formula; system; method; computed energy gap [eV]
Sr3AgIn; (001) film, thickness ≈ 11 Å, indexed as {110} in the underlying tetragonal cell; HSE06; 0.00